DFT results

Task: estimate the HSE06 + spin-orbit coupling result for electrons as charge carriers in LiC₅H₃O₂N₄·2H₂O in P1, No. 1.
Answer: Seebeck coefficient at 900 K and a carrier concentration of 1e+18 cm⁻³ -730 μV/K, Seebeck coefficient at 900 K and a carrier concentration of 1e+19 cm⁻³ -532 μV/K, Seebeck coefficient at 900 K and a carrier concentration of 1e+20 cm⁻³ -334 μV/K and Seebeck coefficient at 900 K and a carrier concentration of 1e+21 cm⁻³ -140 μV/K